r2SCAN+D3(BJ) predicts that MoWVSnS₈ (Cm, #8) has a net magnetization of 0.10 μ_B/atom.
r2SCAN+D3(BJ)-ATM+SOC predicts that the (101̄0) surface plane of WRh₅ (P6̄2m, #189) (film 8.1 angstroms in thickness) has an electronic density of states near the Fermi level (within about 0.2 eV) of 1.382 states/eV per atom.